α-quartz silicon(IV) oxide, P_{Si}–Sn_{Si}, defect charge 0, electron spin 1/2, point symmetry ~C1 by hybrid DFT (HSE06) => total oxygen spin population 0.51 electrons, total phosphorus spin population 0.01 electrons, total silicon spin population 0.01 electrons, total tin spin population 0.48 electrons
tetragonal SrTiO3 (space group I4/mcm), Pt on Ti's site, charge +1, spin 1/2, about C1 symmetry by hybrid DFT (HSE06) (remark: some of the distortion may be the host's own) => total oxygen spin population 0.56 electrons, total platinum spin population 0.45 electrons, total strontium spin population 0.00 electrons, total titanium spin population -0.02 electrons
diamond cubic Si (space group Fd-3m), Se on Si's site next to interstitial O, charge +1, spin 1/2, about Cs symmetry by PBEsol on HSE06 geometries (remark: probably depends on the cell's size) => total oxygen spin population 0.01 electrons, total selenium spin population 0.04 electrons, total silicon spin population 0.96 electrons
rutile titanium(IV) oxide, point defect Pt_{Ti}, q = +2, S = 1, approximate C1 symmetry by PBEsol on HSE06 geometries => total oxygen spin population 1.55 electrons, total platinum spin population 0.51 electrons, total titanium spin population -0.06 electrons
monoclinic zirconium(IV) oxide, vanadium substituting for Zr, q = -1, S = 1, approximate C1 symmetry by PBEsol on HSE06 geometries => total oxygen spin population 0.12 electrons, total vanadium spin population 1.82 electrons, total zirconium spin population 0.06 electrons
zinc monoxide, point defect Re_{Zn}, q = +2, S = 3/2, approximate Cs symmetry by r²SCAN on HSE06 geometries => total oxygen spin population 0.72 electrons, total rhenium spin population 2.14 electrons, total zinc spin population 0.15 electrons
zircon (ZrSiO4), point defect Y_{Zr}, q = +1, S = 1, approximate C1 symmetry by hybrid DFT (HSE06) => total oxygen spin population 2.07 electrons, total silicon spin population -0.03 electrons, total yttrium spin population 0.00 electrons, total zirconium spin population -0.04 electrons